{"compound": "clean W(110) surface", "system": "tetraisopropoxohafnium adsorbed on a full inhibitor layer of (dimethylamino)trimethylsilane (bound by SiMe3(NMe2) → SiC5H14N* + ½ H2; 2.0 per nm²), less one molecule per cell,, 1.48 nm² cell", "method": "transition-state theory on rev-vdW-DF2//r²SCAN+rVV10", "remark": "not checked against measurements; with estimated vibrations", "Arrhenius activation energy of molecular desorption (250 °C) [eV]": 0.94, "log10 of the rate constant of molecular desorption in s⁻¹ (150 °C)": 8.6, "log10 of the rate constant of molecular desorption in s⁻¹ (250 °C)": 10.8, "log10 of the rate constant of molecular desorption in s⁻¹ (350 °C)": 12.2}
{"compound": "a-In2O3", "system": "O atom (neighbours In at 2.09 Å (which has 6 O), In at 2.15 Å (5 O), In at 2.17 Å (5 O), In at 2.22 Å (6 O)), defect-free, quenched sample 4, 1 eV broadening, energy scale calibrated to ZnO's measured peak", "method": "r²SCAN with a full core hole", "remark": "not checked against measurements; a learned potential made the glass", "peak cross-section of the O K-edge absorption (1st of 3 peaks) [Mb]": 0.77, "peak cross-section of the O K-edge absorption (2nd of 3 peaks) [Mb]": 0.77, "peak cross-section of the O K-edge absorption (3rd of 3 peaks) [Mb]": 0.89}
{"compound": "α-quartz SiO2", "space_group": "P3_221", "system": "pair made of Si-site P and Si-site B, charge +1, spin 1/2, about C1 symmetry, nucleus: Si with 4 O at 1.59 to 1.67 Å, 1.67 Å from the atom with the most spin", "method": "HSE", "remark": "the isotropic part lacks core polarization", "isotropic ²⁹Si hyperfine coupling a [MHz]": 18.4, "axial ²⁹Si hyperfine coupling b (A∥ = a + 2b) [MHz]": -0.66}
{"compound": "iPr-amd adsorbed on Si-terminated NiSi2(111)", "system": "iPr-amd: N,N'-diisopropylacetamidinate", "method": "RPBE//rev-vdW-DF2", "remark": "the same calculation in rev-vdW-DF2 missed its lab check", "formation energy (against CH4(g), NH3(g) and H2(g)) [eV]": 8.53}
{"compound": "gaseous Ti(C5Me5)(OMe)2", "system": "name: dimethoxo(pentamethylcyclopentadienyl)titanium", "method": "binary-encounter-Bethe (BEB) theory on Hartree-Fock orbitals with an ωB97M-V threshold", "remark": "not checked against measurements; Hartree-Fock's electronic state may differ from DFT's", "total electron-impact ionization cross section at 50 eV [Å²]": 33.6, "total electron-impact ionization cross section at 70 eV [Å²]": 35.9, "total electron-impact ionization cross section at 100 eV [Å²]": 35.3, "total electron-impact ionization cross section at 200 eV [Å²]": 28.4, "total electron-impact ionization cross section at 500 eV [Å²]": 16.8, "total electron-impact ionization cross section at 1000 eV [Å²]": 10.3}
{"compound": "Be-substituted polar orthorhombic HfO2 with Be on 3.12% of cation sites and 1.56% of the O sites vacant to compensate it", "system": "(001) film at +2% biaxial strain, one quasi-random Hf31BeO63 cell, single domain, axis 1 the long one and 3 along the polarization as counted from fluorite", "method": "GGA-PBEsol", "remark": "not checked against measurements", "elastic constant C44 [GPa]": 80, "elastic constant C55 [GPa]": 58, "elastic constant C66 [GPa]": 99}
{"compound": "gaseous HfEt", "system": "name: ethylhafnium", "method": "binary-encounter-Bethe (BEB) theory on Hartree-Fock orbitals with an ωB97M-V threshold", "remark": "not checked against measurements; its ionization threshold is unsure; Hartree-Fock's electronic state may differ from DFT's", "total electron-impact ionization cross section at 50 eV [Å²]": 12.1, "total electron-impact ionization cross section at 70 eV [Å²]": 12.0, "total electron-impact ionization cross section at 100 eV [Å²]": 11.2, "total electron-impact ionization cross section at 200 eV [Å²]": 8.44, "total electron-impact ionization cross section at 500 eV [Å²]": 4.79, "total electron-impact ionization cross section at 1000 eV [Å²]": 2.87}
{"compound": "gaseous Bi(vinyl)", "system": "name: vinylbismuth", "method": "ωB97M-V//ωB97X-D3(BJ)", "Bi 6p share of the orbital emptied by vertical ionization [%]": 88, "C 2p share of the orbital emptied by vertical ionization [%]": 11, "root-mean-square radius of the orbital emptied by vertical ionization [Å]": 1.9}
{"compound": "Si0.5Ge0.5(100)-(2×1), with one Cl on each dimer atom", "system": "etch step (*Ge)SiCl3 + *Ge-Cl → *Ge-*Ge + SiCl4(g), where the two that stay were already bonded before the step (SiCl4 leaving, with a neighbour's Cl; once the site has reacted with 2 HCl), at the Si that starts bonded to Cl at 2.03, Cl at 2.03, Cl at 2.04 and Ge at 2.43 Å, whose 2.43 Å bond breaks, 1.22 nm² cell", "method": "r²SCAN+rVV10", "remark": "this method missed its lab check on barriers; includes the strain of a crowded layer; one random arrangement of the alloy", "activation barrier [eV]": 1.16}
{"compound": "a (111) superlattice of rock-salt MgO and CaO", "system": "1 and 1 cation planes in turn, stress-free, space group R-3m, pseudocubic axes a ≤ b ≤ c", "method": "r²SCAN+rVV10", "remark": "this method missed its lab check", "soft-mode frequency along a [cm-1]": 330, "soft-mode frequency along b [cm-1]": 330, "soft-mode frequency along c [cm-1]": 330, "soft-mode share of the ionic permittivity along a": 0.67, "soft-mode share of the ionic permittivity along b": 0.67, "soft-mode share of the ionic permittivity along c": 0.67}
{"compound": "RhF4 adsorbed on Si-terminated MnP-type RhSi(011) (axes b < a < c)", "method": "rev-vdW-DF2", "shortest bond from adsorbate Rh to surface Rh [Å]": 2.62, "shortest bond from adsorbate Rh to surface Si [Å]": 2.89, "shortest bond from adsorbate F to surface Rh [Å]": 2.38, "shortest bond from adsorbate F to surface Si [Å]": 1.70, "longest Rh-F bond length within the adsorbate [Å]": 2.18}
{"compound": "(110)-oriented SrTiO3/BaTiO3 perovskite superlattice", "system": "1 and 3 cation planes in turn, stress-free, space group Pm, pseudocubic axes a ≤ b", "method": "GGA-PBEsol", "remark": "not checked against measurements; omits the quantum motion that keeps real SrTiO3 non-polar", "mean polar displacement of Ti along a [Å]": 0.096, "mean polar displacement of Ti along b [Å]": 0.096, "mean polar displacement of Ti along c [Å]": 0.078}
{"compound": "a-InGaZnO4", "system": "In atom (neighbours O at 2.09, 2.12, 2.19, 2.20 and 2.20 Å; nearest metal Ga at 2.92 Å; 6.23 Å from the defect) at an O vacancy holding one H (charge 0; as H on metal; the missing O was bonded to 1 In, 1 Ga and 1 Zn; nearest metals Ga at 1.8 Å, Zn at 2.1 Å, In at 2.5 Å, Zn at 2.7 Å and Zn at 3.2 Å)", "method": "LAK on r²SCAN geometries", "remark": "a learned potential made the glass; it may ionize in a larger cell; this form is never the stable one in HSE06", "net s spin on the atom (in its PAW sphere) [electrons]": 0.003, "net p spin on the atom (in its PAW sphere) [electrons]": -0.001, "net d spin on the atom (in its PAW sphere) [electrons]": 0.000}
{"compound": "elementary step CH3C(CH3)CH3* → CH3CCH3* + CH3* on TiN(100) with mixed N/Ti termination", "method": "rev-vdW-DF2", "remark": "not checked against measurements", "reaction energy (each species adsorbed separately) [eV]": 1.27}
{"compound": "gaseous SiF2(NH2)", "system": "name: amidodifluorosilicon", "method": "CCSD(T)//ωB97X-D3(BJ)", "remark": "not checked against measurements", "vertical ionization energy [eV]": 8.86, "adiabatic ionization energy [eV]": 7.52, "vertical electron affinity [eV]": 0.94, "adiabatic electron affinity [eV]": 1.71, "anion vertical detachment energy [eV]": 2.59}
{"compound": "reaction CH3C(CH)CHC(C)CH2* + O* → CH3C(C)CHC(C)CH2* + OH* on the Ru(10-15) surface", "method": "RPBE//rev-vdW-DF2", "remark": "not checked against measurements", "reaction energy (each species adsorbed separately) [eV]": -0.31}
{"compound": "anatase (TiO2)", "system": "Pt interstitial", "method": "HSE", "remark": "a lower state may be missing; spin-orbit coupling matters here, and is left out; less sure for a partly filled d or f shell; the host's gap is unsure; this method missed its lab check", "transition level above valence band (+4/+2) [eV]": 1.98, "transition level below conduction band (+4/+2) [eV]": 1.71}
{"compound": "CdTe", "space_group": "F-43m", "system": "intrinsic stacking fault on (111)", "method": "r²SCAN", "expansion normal to the fault [Å]": 0.021, "step in an electron's potential energy across the fault (going towards the cation face) [eV]": 0.015}
{"compound": "In-Ga-Zn oxide (amorphous, 4:2:3 metal atomic ratio)", "system": "O atom (bonded to 2 In and 1 Ga; 3.63 Å from the defect) at an O vacancy (charge 0; the missing O was bonded to 3 In; nearest metals In at 1.5 Å, In at 2.1 Å, In at 2.5 Å, Zn at 2.8 Å and Zn at 3.3 Å)", "method": "HSE06 on r²SCAN geometries", "remark": "such values missed their lab check; a learned potential made the glass", "quadrupole coupling C_Q of ¹⁷O [MHz]": 5.26}
{"compound": "the gas-phase ion-pair formation e⁻ + BMe2(NSi2H6) → BMe2⁺ + NSi2H6⁻ + e⁻", "method": "PBE0-D3(BJ)//ωB97X-D3(BJ)", "remark": "not checked against measurements", "thermochemical threshold energy at 0 K [eV]": 8.81}
{"compound": "the reaction CNH2* → NH2* + C* on Si-terminated tetragonal WSi2(112)", "method": "optB88-vdW//rev-vdW-DF2", "remark": "not checked against measurements; the surface itself rearranges", "reaction energy (each species adsorbed separately) [eV]": -0.58}
{"compound": "4H-SiC", "space_group": "P6_3mc", "system": "pair made of a Si vacancy and Si-site As, 4H polytype, charge -1, spin 1, on the quasi-cubic site of Si and the quasi-cubic site of Si, about C1 symmetry, nucleus: C with 3 Si at 1.83 to 1.85 Å, 3.4 Å from the atom with the most spin", "method": "PBEsol on HSE06 geometries", "isotropic ¹³C hyperfine coupling a [MHz]": 47.1, "axial ¹³C hyperfine coupling b (A∥ = a + 2b) [MHz]": 23.7, "net spin on the atom (in its Voronoi cell) [electrons]": 0.554}
{"compound": "SiCl4 on clean Ta(110)", "system": "coverage 0.81 per nm², intact", "method": "r²SCAN+rVV10", "remark": "this method missed its lab check; at best metastable, as a reacted form is lower in r2SCAN+rVV10", "adsorption energy (negative if bound) [eV]": -0.51}
{"compound": "Ca-substituted wurtzite ZnO (33.3% cation-site substitution)", "system": "stress-free, one quasi-random Zn32Ca16O48 cell", "method": "GGA-PBEsol", "remark": "not checked against measurements", "longitudinal sound speed along c at open circuit [km/s]": 5.73}
{"compound": "tetramethylethylenediamine adsorbed on bare Cu(111)", "system": "coverage 0.67 per nm², intact", "method": "rev-vdW-DF2", "remark": "the same calculation in r2SCAN+rVV10 missed its lab check", "adsorption energy (negative if bound) [eV]": -1.23}
{"compound": "dissociative electron ionisation of isolated BH2(CF3) (products: BH2, CF3⁺, 2 e⁻)", "method": "ωB97M-V//ωB97X-D3(BJ)", "remark": "not checked against measurements", "thermochemical threshold energy at 0 K [eV]": 13.41}
{"compound": "bcc Mo(110) / R-3m CaSi2(11-20) junction", "system": "listed from the bottom up, matched at 10:1 surface cells, strained by up to 1.4%, each crystal's close-packed rows turned from the last one's by 1°", "method": "PBEsol + Landauer transport", "remark": "the same calculation in r2SCAN missed its lab check on sharp joins of pure metals; an idealized interface; sensitive to the cell, as the crystal has few channels", "specific resistance [fΩ m²]": 6.47, "mean electron reflection probability (incident from the lower Mo) [%]": 91.3, "mean electron reflection probability (incident from the upper CaSi2) [%]": 46.0, "Landauer conductance per area [×10¹⁵ S/m²]": 0.1061}
{"compound": "[WO(OH)(H2O)4]2+ in water", "system": "distorted octahedral, doublet", "method": "ωB97M-V/SMD//B3LYP-D4 with no outer waters", "Wiberg bond order from W to oxo": 1.92, "Wiberg bond order from W to hydroxide": 0.88, "lowest Wiberg bond order from W to water": 0.26, "highest Wiberg bond order from W to water": 0.45}
{"compound": "HBr adsorbed on amorphous Si3N4 with 4.3 NH2 and 4.3 NH per nm²", "system": "coverage 0.86 per nm², intact", "method": "rev-vdW-DF2//r²SCAN+rVV10", "remark": "not checked against measurements; one small patch, and a learned potential made the glass; the surface is metastable, as it has a lower form; at best metastable, as a reacted form is lower in r2SCAN+rVV10", "adsorption energy (negative if bound) [eV]": -0.31}
{"compound": "[Ru(NH3)5(OH)]2+ in water", "system": "octahedral, doublet", "method": "ωB97M-V/SMD//B3LYP-D4 with no outer waters", "lowest Wiberg bond order from Ru to ammonia": 0.35, "highest Wiberg bond order from Ru to ammonia": 0.39, "Wiberg bond order from Ru to hydroxide": 0.68}
{"compound": "baddeleyite-type HfO2", "system": "Hf-site Ir", "method": "r²SCAN", "Bader charge of the Ir atom (defect charge +3) [e]": 2.32, "Bader charge of the Ir atom (defect charge 0) [e]": 1.81, "Bader charge of the Ir atom (defect charge -1) [e]": 1.45, "Bader charge of the Ir atom (defect charge -3) [e]": 0.58}
{"compound": "the gas-phase dissociation Pt(allyl)2 → Pt(allyl) + allyl", "method": "r²SCAN-D4//ωB97X-D3(BJ)", "remark": "not checked against measurements", "bond dissociation energy at 0 K [eV]": 3.86}